Simulation summary

[PBEsol on HSE06+D3(BJ) geometries] monolayer WSe2 capped with amorphous HfO2, Se vacancy (charge 0; 1.6 Å into the monolayer WSe2 from the interface; nearest its centre are W at 2.4 Å, W at 2.4 Å and W at 2.5 Å) in a stack (remark: atoms' shifts narrowly missed their lab check; one small model of the interface): initial-state Se 3d BE with the defect minus that without it, for one atom 3.5 Å from the defect center = -0.09 eV, initial-state O 1s BE with the defect minus that without it, for one atom 3.5 Å from the defect center = -0.02 eV, initial-state Hf 4f BE with the defect minus that without it, for one atom 3.8 Å from the defect center = -0.04 eV, change in W 4f binding energy on introducing the defect (initial-state model, 2-atom average at 4.1 Å from the defect centre) = 0.04 eV, initial-state W 4f BE with the defect minus that without it, for one atom 4.2 Å from the defect center = 0.03 eV, initial-state O 1s BE with the defect minus that without it, for one atom 4.2 Å from the defect center = 0.00 eV